Relaxed structures from a DFT study of Ti on Sn's site in SnO2 (P42/mnm)

They can include metastable forms and reference structures, such as a clean host or a free molecule. Learned potentials proposed many of the starting structures, and made any amorphous part.

A periodic cell (O80Sn39Ti), relaxed in HSE06:
120
Lattice="9.5191 -4.7596 -6.4013 -4.7596 -9.5191 6.4013 -9.5191 4.7596 -6.4013" pbc="T T T"
O 0.897 -0.9 -11.287
O 1.44 -3.291 -9.611
O -1.452 -1.449 -9.611
Sn 0 -0.001 -9.635
O -3.284 1.447 -9.61
O -3.838 -5.685 -7.999
O -0.929 -3.839 -8.003
O 3.829 -3.836 -8.006
Sn -2.382 -2.375 -8.005
Sn 2.369 -2.378 -8.006
O -3.839 -0.918 -8.002
O 0.916 -0.92 -8.015
O -5.683 0.929 -8.008
O -3.344 -8.106 -6.402
O -1.468 -6.232 -6.402
O 3.3 -6.217 -6.402
Sn -4.759 -4.756 -6.402
Sn -0.009 -4.764 -6.402
Sn 4.753 -4.752 -6.402
O -3.301 -3.298 -6.402
O 1.448 -3.3 -6.402
O 6.202 -3.289 -6.402
O -6.221 -1.454 -6.402
O -1.458 -1.457 -6.402
Sn -4.766 0.01 -6.402
Sn 0 -0.001 -6.402
O -8.052 1.438 -6.402
O -3.294 1.457 -6.402
O -5.657 -8.621 -4.886
O -0.926 -8.609 -4.807
O 3.841 -8.6 -4.802
Sn -7.124 -7.151 -4.81
Sn -2.396 -7.161 -4.814
Sn 2.379 -7.14 -4.802
Sn 7.155 -7.119 -4.814
O -3.838 -5.685 -4.806
O 0.918 -5.681 -4.802
O 5.684 -5.672 -4.806
O -5.675 -3.832 -4.799
O -0.929 -3.839 -4.802
O 3.829 -3.836 -4.798
Sn -7.14 -2.381 -4.801
Sn -2.382 -2.375 -4.8
Sn 2.369 -2.378 -4.799
O -8.605 -0.929 -4.798
O -3.839 -0.917 -4.802
O 0.916 -0.92 -4.789
O -5.683 0.929 -4.797
Sn -7.155 2.39 -4.81
O -1.476 -10.969 -3.209
Sn 0 -9.524 -3.202
Sn 4.769 -9.516 -3.202
O -3.308 -8.071 -3.209
O 1.458 -8.064 -3.203
O 6.226 -8.052 -3.21
O -6.2 -6.231 -3.21
O -1.467 -6.229 -3.21
O 3.301 -6.217 -3.203
Sn -9.519 -4.765 -3.202
Sn -4.75 -4.757 -3.202
Sn -0.01 -4.764 -3.202
Sn 4.759 -4.756 -3.202
O -8.061 -3.304 -3.2
O -3.293 -3.292 -3.193
O 1.44 -3.29 -3.193
O -10.986 -1.469 -3.193
O -6.218 -1.457 -3.2
O -1.452 -1.45 -3.194
Sn -9.529 -0.005 -3.202
Sn -4.761 0.003 -3.202
Sn 0 -0.001 -3.17
O -3.285 1.448 -3.194
Sn 2.395 -11.91 -1.593
O 0.923 -10.45 -1.606
O -5.676 -8.602 -1.614
O -0.921 -8.603 -1.601
O 3.845 -8.592 -1.605
Sn -7.129 -7.143 -1.604
Sn -2.378 -7.146 -1.604
Sn 2.379 -7.14 -1.602
O -8.589 -5.686 -1.605
O -3.832 -5.682 -1.601
O 0.914 -5.689 -1.605
O -10.445 -3.849 -1.597
O -5.678 -3.84 -1.601
O -0.922 -3.836 -1.597
Sn -11.915 -2.402 -1.589
Sn -7.14 -2.381 -1.601
Sn -2.364 -2.36 -1.589
Sn 2.364 -2.37 -1.593
O -8.601 -0.921 -1.601
O -3.835 -0.913 -1.597
O 0.897 -0.9 -1.517
O -1.466 -10.978 -0.001
O 3.292 -10.96 -0.001
Sn 0.005 -9.531 -0.001
O -3.302 -8.064 -0.001
O 1.461 -8.067 -0.001
O -10.962 -6.232 -0.001
O -6.208 -6.221 -0.001
O -1.459 -6.223 -0.001
Sn -9.513 -4.769 -0.001
Sn -4.752 -4.757 -0.001
Sn -0.001 -4.766 -0.001
O -8.06 -3.304 -0.001
O -3.293 -3.289 -0.001
O -1.416 -1.415 -0.001
Ti 0 -0.001 -0.001
O 0.923 -10.45 1.604
O -5.676 -8.602 1.612
O -0.921 -8.603 1.599
Sn -7.129 -7.143 1.602
Sn -2.378 -7.146 1.602
O -8.589 -5.686 1.603
O -3.832 -5.682 1.599
O -0.922 -3.836 1.595
O -1.476 -10.969 3.207
O -3.308 -8.072 3.208
O -6.2 -6.23 3.208
O -5.657 -8.621 4.884
